First-principles data

Task: estimate the HSE06 result for NaAgIn2Se3Te in P1.
Answer: ρ 4.858 g cm⁻³, mean NN distance 2.666 Å, cell parameter a 6.378 Å, unit-cell parameter b 6.547 Å, c-axis lattice parameter 7.376 Å and average distance between Ag and its 4 nearest neighbours 2.747 Å